Calculated properties

Calculations on the Ir$_{4}$Rh(110) surface (I4/m) (8.5 Å thick layer) with v2-sregTM yield a DOS near E$_{F}$ (about ±0.2 eV) of 1.388 states/eV per atom.
Calculations on a neutral Ir-on-Rh antisite in La$_{2}$Ir$_{3}$RhSi$_{4}$ (P-4m2) (40-atom simulation cell) with AM05 yield a DOS near E$_{F}$ (about ±0.4 eV) of 0.425 states/eV per atom.
Calculations on a neutral Nb vacancy (site 4 of 4) in Nb4VC2N3 (P3m1) (40-atom cell) with GAM yield a DOS near E$_{F}$ (about ±0.4 eV) of 0.448 states/eV per atom.
Calculations on Pb replacing Pt (8-fold site) in Pt$_{2}$Te (C2/m) (site fraction 1/24) with PBEsol (remark: doubtful) yield a ΔE$_{sub}$ of 0.83 eV.
With PBEsol, we obtain for the LaYO$_{3}$(10-11) surface (P6/mmm) (12.1 Å thick layer) an E$_{vac}$ − E$_{CBM}$ of 1.80 eV.
With PBEsol+DMFT, we obtain for L21 TaCo$_{2}$Al a largest local d moment surviving at long times in the paramagnet of 0.500 Bohr magnetons and a largest instantaneous d-shell magnetic moment of 1.457 Bohr magnetons.
With rMS-RPBEl, we obtain for P replacing S (next to 1 Hf and 2 Zr) in ordered Hf$_{0.25}$Zr$_{0.75}$SSe (P3) (site fraction 1/12) (remark: doubtful: it includes the strain energy of another functional's geometry) a ΔE$_{sub}$ of 2.44 eV.
Calculations on a neutral Cu vacancy (site 2 of 7) in AuCu14Al (Amm2) (48-atom cell, from the pure elements) with PBEsol yield a formation enthalpy of 1.44 eV.